We ran r2SCAN+rVV10 on the band of the antisymmetric Hf-Cl stretch of Cl bonded to Hf (one mode per cell) at the reacting site before the step O-HfCl3* + MeOH → O-HfCl2(OMe)* + HCl (earlier: HfCl4 binds at O-H and loses Cl as HCl) on α-cristobalite SiO2(101) with a single-silanol density of 4.9 nm⁻² (1.6 nm² cell) (remark: such values missed their lab check in r2SCAN+rVV10; less sure, as it couples to atoms that were held) and found that its wave number (harmonic) is 355 cm⁻¹ and its harmonic wavenumber ν̃ of the deuterated analogue (D instead of H) is 353 cm⁻¹.